rhombohedral Li7BiO6 (R3) | rVV10 | computed band gap: 2.17 eV
Al2SiO (I-42d) | BEEF-vdW | computed band gap: 0.00 eV
wurtzite-derived zinc silicon nitride, [001], [100] shear strain component = +4.5% | PBEsol | computed band gap: 3.35 eV
rhombohedral RuNiGe2Si2 (R-3m) | r²SCAN+rVV10 | computed band gap: 0.00 eV
W2Zr2S5Se3 (P3m1) | r²SCAN+rVV10 | computed band gap: 0.00 eV
monoclinic MoSn2S5Se (Cm) | HSE06 | computed band gap: 0.36 eV
tetragonal aluminum telluride (Al2Te3) (I41md) | LDA | computed band gap: 1.70 eV; vs lab value: Al2Te3 (phase not stated): band gap 2.5 eV
Sr3MoO6 (C2/m) | GW (G0W0 from r²SCAN) | computed band gap: 3.90 eV
hexagonal ZrCoSn (P-62m) | PBEsol+DMFT | computed band gap: 0.00 eV
tetragonal carbon tetrabromide (CBr4) (I-42m) | HSE06+D3 | computed band gap: 4.28 eV
trigonal InGeTe3 (P-31m), +1% equibiaxial strain in (0001) | N12-SX | computed band gap: 0.99 eV
TiMoSe4 (P2/m) | HSE06 | computed band gap: 0.00 eV